Simulation summary

[r2SCAN ΔSCF on r2SCAN+rVV10 geometries] fluorinated (001)-oriented m-HfO2 slab with 7.6 bridge-bonded F atoms per nm², surface Hf atom (bonded to 4 O and 2 F, and to Cl of the adsorbate; 1.1 Å below the adsorbate-free surface's top heavy atom) beside reacted SiCl4 (split into Cl3Si (on Hf and O) and Cl (on Hf)), adsorbed at an areal density of 0.95/nm² (remark: its lab check passed, but had no case like this; one of several forms of this termination; the surface is metastable, as it has a lower form; other products may be lower; less sure for a transition metal in a compound): Hf 4f7/2 CLS relative to the substrate component = 0.10 eV, initial-state contribution to the Hf 4f7/2 core-level shift relative to the substrate peak = -0.13 eV, final-state (screening) contribution to the Hf 4f7/2 binding energy shift from the substrate line = 0.23 eV